First-principles data

Q: What does r2SCAN+rVV10 give for La3RbTe4 [P63/mmc, no. 194]?
A: The volume is 37 Å³/atom.

Q: What does r2SCAN+U give for RhVO4 (rhodium orthovanadate) [I41md, no. 109]?
A: The volume is 10 Å³/atom.